Cs2HgF5 [P4/mmm, no. 123], substitutional In on the Hg site, 1 in 4 by r2SCAN+D3(BJ)-ATM+SOC => DOS near EF (about ±0.4 eV) 0.311 states/eV per atom
Sr4Pd2Au [R-3m] by PET-OMAD-S (machine-learned potential) => volume per atom 29 Å3/atom
PdB23Si8 [Cm, no. 8] by HSE06 hybrid DFT => computed max. energy gap near EF 0.480 eV, computed gap between the highest occupied and lowest unoccupied levels 0.000 eV
Cs2TeI4 [I4/mmm, no. 139], neutral I vacancy defect, 28-atom cell by r2SCAN meta-GGA => mean outward displacement of first-shell atoms from the defect site -0.208 Å, largest displacement of a host atom 0.208 Å
Ti2IrO5 [C2/m] by MACE-MPA-0 (machine-learned potential) (remark: doubtful: the cell is unstable against strain in DFT) => compression modulus 154 GPa
τ-MnAl [P4/mmm], V substituting for Al, 1 in 16 by r2SCAN+rVV10 (remark: doubtful) => DOS near EF (about ±0.4 eV) 0.522 states/eV per atom, spin polarization near the Fermi level -38.64 %, total spin magnetic moment of the cell 40.63 Bohr magnetons, maximum site-projected spin moment 2.859 Bohr magnetons
rock-salt gallium nitride [Fm-3m, no. 225], substitutional Sb on the Ga site, 1 in 27 by MS0 (remark: doubtful: it includes the strain energy of another functional's geometry) => substitution energy 2.9 eV
Fe3AlGe(10-11) surface [R-3m, no. 166], 8.4 Å film by DFT (PBEsol) => nearest-neighbor distance averaged over all atoms 2.395 Å, slab thickness between the outermost nuclei 7.444 Å, smallest interatomic separation 2.341 Å
MgNi2Te3 [P6_322, no. 182] by WC => S-wave velocity of the polycrystalline material 1.963 km/s, θD from elastic constants 239.9 K
h-BN [P63/mmc], Pb substituting for B, 1 in 24 by r2SCAN meta-GGA (remark: doubtful: it includes the strain energy of another functional's geometry) => substitution energy 7.4 eV
Rb3Tl2AgO2S [P-4m2, no. 115] by HSE06 hybrid DFT (remark: doubtful: it includes the strain energy of another functional's geometry) => formation energy per atom -0.6 eV atom⁻¹
Lu2SiCl2 [C2/m, no. 12] by rev-vdW-DF2 => computed E_gap 0.0 eV
Mg3RuPd2InGe2 [Amm2, no. 38] by HISS => volume per atom 17 Å3/atom
Y4AgZn [P4/mmm], (110) surface, 12.5 Å film by PET-OMAD-S (machine-learned potential) => surface energy σ 0.9 J/m²
LuYO4 [Cm], (010) surface, 9.1 Å film by r2SCAN+D3(BJ)-ATM => computed smallest direct gap 3.174 eV
GaAl2As3 [Pm] by r2SCAN meta-GGA => unit-cell parameter a 6.946 Å, unit cell dimension b 4.015 Å, c 9.825 Å, angle between the a and c axes of the conventional cell 90.04 °
Sn2S3Se [Cm, no. 8], 2D slab, 2 layers by DFT-LDA => computed E_gap 0.9 eV
Sr2SbBr [R-3m, no. 166], neutral Br vacancy defect, 28-atom cell by r2SCAN meta-GGA => mean outward displacement of first-shell atoms from the defect site 0.026 Å, largest displacement of a host atom 0.068 Å
SrH2PbO2Br2(010) surface [Cm, no. 8], 10.1 Å film by sX-LDA => computed smallest direct gap 3.868 eV
CaIrNiP2 [I-4m2, no. 119] by optB88-vdW => volume per atom 16 Å3/atom
Ge5Te6(110) surface [C2/m, no. 12], 11.6 Å film by r2SCAN meta-GGA => surface energy σ 0.1 J/m²
Hf3BSe3(010) surface [P2_1/m, no. 11], 3.6 Å film by HSE06 hybrid DFT => computed smallest direct gap 0.151 eV
FeIrMnAl [F-43m, no. 216] by DFT (PBEsol) => unit-cell parameter a 5.896 Å, crystal density 10.69 g/cm³, nearest-neighbor distance averaged over all atoms 2.553 Å, average nearest-neighbor distance around Al (CN = 8) 2.553 Å
Hf5S2Se6Te2 [P3m1], P substituting for Te (site 1 of 2), 1 in 6 by rVV10 => substitution energy 0.8 eV